Calculated properties

hexagonal Ta2AlC in P63/mmc, No. 194, zirconium dopant on an aluminum site by RPBE on r2SCAN geometries (remark: not checked against measurements) -> Zr impurity formation energy, referenced to bulk Zr and bulk Al 0.79 eV
otherwise hydrogen-terminated Si(110) surface, band of the Si-H stretch of SiH bonded to three Si (2 modes per cell) beside the reacting site before the step Si2H6(g) → SiH3* + SiH3* (at two bonded surface atoms (bare Ge and bare Ge)), computational cell 1.3 nm² in area by GGA-PBEsol (remark: not checked against measurements) -> per-cell infrared absorption intensity for light polarized normal to the surface 16 km/mol
BF3(ads) on Pt(111) by r2SCAN+rVV10//rev-vdW-DF2 (remark: the same calculation in rev-vdW-DF2 missed its lab check) -> adsorbate binding energy (negative = attractive) -0.32 eV, formation energy taking HF(g), BH3(g) and H2(g) as reference states -4.62 eV
bare Ga2O3(010) in its β phase, ordered monolayer of the thiol C10H5F17S (R-SH → RS* + H*, R = 1H,1H,2H,2H-perfluorodecyl, H* on a surface anion) by BEEF-vdW on rev-vdW-DF2 geometries (remark: not checked against measurements; the uncoated surface has a lower, rebuilt form; a small difference, which magnifies errors) -> reaction energy per additional molecule as coverage goes from 1.46 to 2.91 nm⁻² (negative if favourable) -2.5 eV
Ir in Fm-3m, solute Si on the (111) surface, unreconstructed, with the B step (close-packed, with a triangular microfacet), on the vicinal (332) surface with terraces 12.5 Å wide, one Si per 8.1 Å of step by RPBE on rescaled PBEsol geometries (remark: the same calculation in r2SCAN+rVV10 missed its lab check) -> step binding energy (most stable step site vs. most stable terrace site, positive if the step is favored) 0.60 eV, step energy change Δβ per unit length (Si moved from terrace to step) -73 meV/Å, base-10 logarithm of the occupation of the most favourable step site relative to the most favourable terrace site (dilute Boltzmann approximation, 25 °C) 10.2, base-10 logarithm of the occupation of the most favourable step site relative to the most favourable terrace site (dilute Boltzmann approximation, 200 °C) 6.4, base-10 logarithm of the occupation of the most favourable step site relative to the most favourable terrace site (dilute Boltzmann approximation, 400 °C) 4.5
m-hafnia, interstitial nitrogen atom paired with a tantalum dopant on a hafnium site, charge -3, spin 1/2, about C1 symmetry, nucleus: Hf with 7 O at 2.03 to 2.60 Å and 1 N at 2.23 Å, 3.42 Å from the atom with the most spin by r2SCAN on HSE06 geometries (remark: hardly checked against measurements for such a metal; the isotropic part lacks core polarization) -> isotropic component of the ¹⁷⁷Hf hyperfine tensor 94.3 MHz, axial part (A∥ − A_iso)/2 of the ¹⁷⁷Hf hyperfine tensor -0.78 MHz
clean Si(111)-2×2 with adatoms, neutral Bi atom on Si's site, 1.54 nm² cell by r2SCAN+rVV10 (remark: the reference's carrier lies at the surface, so it depends on that one's depth) -> mean length of the Bi atom's bonds to the host (in an adatom's place) 2.86 Å, mean length of the Bi atom's bonds to the host (in the top atomic layer (a site that bears an adatom)) 2.79 Å, mean Bi–host bond length in the top atomic layer (a threefold site) 2.66 Å, mean Bi–host bond length with Bi one atomic layer below the topmost layer 2.68 Å, average bismuth–host bond length (bismuth in the third atomic layer) 2.66 Å, mean Bi-host bond distance (Bi in the 6th atomic layer) 2.63 Å
A-type lanthana, nickel dopant on a lanthanum site, N↑ − N↓ equivalent to 4 μB at q = +1 and 3 μB at q = 0 by r²SCAN (remark: the same atoms are lower as another defect) -> ΔQ (+1/0) 1.94 amu^½ Å, maximum ionic displacement between the +1 and 0 charge states 0.10 Å
reaction Ru(chd)(CO)3* → Ru(chd)(CO)2* + CO* on Ru(10-11), chd: 1,3-cyclohexadiene by r2SCAN+rVV10//rev-vdW-DF2 (remark: the same calculation in rev-vdW-DF2 missed its lab check; no saddle, as the path falls straight to the products) -> barrier along the proposed path, relative to the adsorbed reactant 0.29 eV, apparent activation energy along the proposed path, relative to the reactant in the gas phase -4.93 eV
gas-phase formation of Rh(OOH)F5 and HF from RhF6 and H2O2 by protonolysis by PBE0-D3(BJ)//ωB97X-D3(BJ) (remark: the same calculation in ωB97M-V missed its lab check on activation energies; part of the path wasn't followed, so the barrier may be higher) -> activation enthalpy ΔH‡ at 298 K for the doublet pathway from isolated reactants 21.0 kJ mol⁻¹
V_O with SH added, near the amorphous HfO2/amorphous In2O3 interface, 0.6 Å into the a-In2O3 from interface 1 by HSE (remark: one site in one model; a metastable level; the glass itself may hold the carrier; the passivant doesn't stay bonded at the defect; includes a wider rearrangement of the stack; its depth differs with its charge; this method missed its lab check) -> Fermi level above the amorphous In2O3 VBM at which charge states +4 and +3 have equal formation energy 0.55 eV
Al2SbAs in P-4m2, Hf on Al's site, an ordered alloy, with the pure elements as reservoirs by HSE (remark: a hybrid suits this metal reservoir poorly; not checked against measurements) -> midgap formation energy 0.99 eV, preferred defect charge q with the electron chemical potential at mid-gap 1 e, formation energy in the +1 charge state with the Fermi level at the valence band maximum 0.32 eV, formation energy in the 0 charge state with the Fermi level at the valence band maximum 1.48 eV
the reaction MoF6* → MoF5* + F* on Mo(321) precovered with 10.8 F per nm², 1.11 nm² cell by harmonic transition-state theory on RPBE//rev-vdW-DF2 (remark: it may split as it lands; may be too fast, as any rise to the separated fragments isn't counted; the reactant is unbound in this method, so this means little) -> decadic logarithm of the forward rate coefficient in s⁻¹ at 200 °C 11.1, decadic logarithm of the forward rate coefficient in s⁻¹ at 300 °C 11.3, decadic logarithm of the forward rate coefficient in s⁻¹ at 400 °C 11.4
θ-aluminum oxide, nitrogen dopant on an oxygen site paired with a fluorine dopant on an oxygen site, charge +1, spin 1/2, on the O site with 3 Al at a mean 1.83 Å and the O site with 3 Al at a mean 1.79 Å, about C1 symmetry, nucleus: Al with 4 O at 1.86 to 1.99 Å and 1 N at 1.88 Å, 1.88 Å from the atom with the most spin by DD-PBE0 on HSE06 geometries (remark: the sign means little, as η is near 1) -> ²⁷Al C_Q -12.0 MHz
amorphous ternary oxide containing indium and zinc in a mole ratio of 5 to 1, In atom (bonded to 5 O at 2.04 to 2.31 Å), undefected host, quenched structure no. 7 by r2SCAN with semicore states (remark: such values missed their lab check, which had only other elements; a learned potential made the glass) -> ¹¹⁵In NMR quadrupolar coupling parameter C_Q -289 MHz
amorphous In-Ga-Zn-O (In:Ga:Zn = 3:2:1), In atom (bonded to 6 O; to 5 O without the defect; 2.75 Å from the defect) at interstitial H (charge -1; as a hydroxyl; nearest metals Ga at 2.5 Å, Ga at 2.6 Å, Ga at 2.6 Å, In at 2.8 Å and In at 2.8 Å) by r²SCAN (remark: such values missed their lab check, which had only other elements; a learned potential made the glass; it may ionize in a larger cell; metals trap two of the electrons, and in HSE06 such forms are almost never as stable as charge +1; includes a lasting rearrangement of the glass) -> ¹¹⁵In NMR quadrupolar coupling parameter C_Q 184 MHz, asymmetry parameter of the nuclear quadrupole interaction 0.34
amorphous In-Ga-Zn-O (In:Ga:Zn = 2:1:3), O atom (bonded to 2 In and 2 Zn; 3.57 Å from the defect) at an O vacancy (charge 0; the missing O was bonded to 3 In; nearest metals In at 1.9 Å, In at 2.0 Å, In at 2.6 Å, Ga at 2.7 Å and Ga at 3.2 Å) by r²SCAN (remark: not checked against measurements; a learned potential made the glass; with the core hole its sign may differ) -> initial-state ΔBE(O 1s) vs. the O mean in the defect-free film -0.34 eV, change in the atom's initial-state O 1s binding energy on introducing the defect -0.12 eV
interstitial O impurity in the subsurface of Rh(211) (stepped), O: 1.4 at./nm², strongest-binding site ≤ 2.15 Å deep by RPBE on rescaled rev-vdW-DF2 geometries (remark: the same calculation in rev-vdW-DF2 missed its lab check on pure metals) -> absorption energy (O referenced to gas-phase H2O − H2, negative = exothermic) 2.74 eV, energy relative to adsorbed O 2.48 eV
Co(0001) (clean surface), surface Co atom (bonded to 9 Co, and to Cl and W of the adsorbate; 0.1 Å above the adsorbate-free surface's top heavy atom; one of 4 alike) beside reacted WCl6 (split into Cl4W (on Co) and 2 × Cl (on Co)), coverage = 1.19/nm2 by r2SCAN ΔSCF on r2SCAN+rVV10 geometries (remark: its lab check passed, but had no case like this; other products may be lower; about the mean of a spin-split line) -> Co 2p3/2 relative binding energy (substrate line set to zero) -0.19 eV, Co 2p3/2 CLS in the initial-state approximation, relative to the substrate peak -0.14 eV, final-state component of the Co 2p3/2 CLS (referenced to the substrate line) -0.05 eV
AlP (F-43m) with Te on 1.56% of the P sites (3.8×10²⁰ cm⁻³), periodic array of neutral dopants, at the undoped r2SCAN lattice, no spin-orbit coupling by TASK on r2SCAN geometries (remark: not checked against measurements) -> n/N_D 1
aqueous conversion of [Fe(C2H5O7P2)(H2O)4]⁻ (octahedral, quintet, ligand bound by 2 phosphoryl O, protonated at alcohol O and phosphoryl O) to [Fe(C2H5O7P2)(H2O)5]⁻ (octahedral, quintet, ligand bound by 1 phosphoryl O, protonated at alcohol O and phosphoryl O), balanced by liquid water; ligand, in any protonation state: 1-hydroxyethane-1,1-diphosphonate by r2SCAN-D4/SMD//B3LYP-D4 with no outer waters (remark: not checked against measurements) -> standard free energy change ΔG° at 25 °C 9.9 kJ mol⁻¹
gaseous Fe(CO)4(PMe3)⁺, doublet, cation of: tetracarbonyl(trimethylphosphine)iron by ωB97X-D3(BJ) -> highest CO ligand spin population (Hirshfeld) 0.05, Hirshfeld spin population on the PMe3 ligand 0.01
periodic bulk crystal of PbF2 in Fm-3m, etch reaction PbF2(s) + 2 HBr(g) → PbBr2(g) + 2 HF(g) by ωB97M-V//r2SCAN+rVV10 (remark: only r2SCAN+rVV10 has a lab check's verdict) -> ΔE_rxn per atom removed (overall reaction) 1.31 eV
HCl-mediated Ga–N bond scission in the GaN model cluster Ga(OH)F(H2O)-NHGa(OH)2(H2O) in water, 3 additional explicit water molecules, 1 M preassociated etchant, incoming ligand binds to the metal first by PBE0-D3(BJ)/SMD//B3LYP-D4 (remark: this method missed its lab check; includes the metal's uptake of water; the metal may hold too few waters; forms with a further bridge, which can be much lower, were left out) -> G_rel of the reactant complex (RC) at 25 °C, with the infinitely separated reactants set to zero -26.1 kJ mol⁻¹, ΔG of TS1 for Ga-Cl bond formation at 25 °C with respect to the separate reactants -11.5 kJ mol⁻¹, G_rel of the intermediate after coordination of a new non-water ligand to the metal and before bond cleavage (25 °C, reference: separated reactants) -48.3 kJ mol⁻¹, Gibbs energy at 25 °C of the second transition state, where the gallium–nitrogen bond breaks, referenced to infinitely separated reactants 12.0 kJ mol⁻¹, relative free energy of the product complex (PC) at 25 °C, with the sum of the isolated reactants set to zero -59.9 kJ mol⁻¹